Simulation summary

1. ordered MgS0.25Se0.75 [#6], -3.6% uniaxial strain parallel to [001]: GGA-PBEsol atomic volume 24.9 Å³/atom
2. TiRuNiAl [#99]: PET-OMat-S (machine-learned potential) compression modulus 178 GPa